First-principles data

AlMo5 (Cmmm, orthorhombic), (010) in-plane biaxial strain of -0.75% by DFT-r2SCAN → cell volume per atom 15.4 A^3/atom